Simulation summary

Within r²SCAN, Mg_i in amorphous MgAl2O4 (charge +2, Fermi level at mid-gap, mean over cells' lowest sites) (remark: not checked against measurements; a learned potential made the glass) is found to have a dissolution energy relative to bulk Mg of -1.76 eV and an incorporation energy relative to an isolated Mg atom of -3.47 eV. Ni on N's site in MoN in Pnma was studied in PBEsol on r²SCAN geometries (remark: not checked against measurements; the perfect host can distort, which makes this less sure), where its defect formation energy of dissolved Ni, chemical potentials set by bulk Ni and N2 equals 3.87 eV. Co on the N site in Al1 N2 Ti1 in I4_1/amd (an ordered alloy) was studied in optB86b-vdW on r²SCAN geometries (remark: not checked against measurements), where its defect formation energy of dissolved Co, chemical potentials set by bulk Co and N2 equals 7.10 eV. Within r²SCAN on r²SCAN+rVV10 geometries, one N2 molecule in Si36F8O68 model of FSG (SiOF) containing 7 atom % F (at one cell's lowest site, centred 2.98 Å from the nearest atom of the undisturbed glass, closest contact N to F 3.07 Å) (remark: not checked against measurements; the glass is a bond-switching model) is found to have a solution energy (relative to the free gas, negative if bound) of -0.06 eV. an interstitial Mg impurity in carbon-doped silicon oxide (SiCOH) with 2 CH3 per 3 Si (charge +1, Fermi level at mid-gap, mean over cells' lowest sites) was studied in r²SCAN+rVV10 on r²SCAN geometries (remark: not checked against measurements; the glass is a bond-switching model), where its dissolution energy relative to bulk Mg equals 0.78 eV and its incorporation energy relative to an isolated Mg atom equals -1.04 eV. A Li substitutional in Rh (rhodium) in Fm-3m was studied in optB86b-vdW on r²SCAN geometries (remark: not checked against measurements), where its dissolution energy of Li, referenced to bulk Li equals -0.06 eV. Within r²SCAN+rVV10 on r²SCAN geometries, Cu_i in a-SiCN:H ([H] = 21 at.%) (charge 0, mean over cells' lowest sites) (remark: not checked against measurements; the glass is a bond-switching model; charge or spin leaves the guest in some cells; the guest binds to a flaw of the glass in some cells; the glass settled further in some cells) is found to have a dissolution energy relative to bulk Cu of 0.69 eV and an incorporation energy relative to an isolated Cu atom of -3.45 eV. The bound O–vacancy pair, with the vacancy on the Ti site, in TiSi2 (titanium disilicide) in Fddd (O next to 2 Si, including the vacancy's formation, O taken from O2 gas, removed Ti referred to the pure element) was studied in PBEsol on rescaled r²SCAN geometries (remark: not checked against measurements), where its solution energy without ZPE correction equals 1.62 eV and its heat of solution with the ZPE correction calculated in r2SCAN equals 1.64 eV.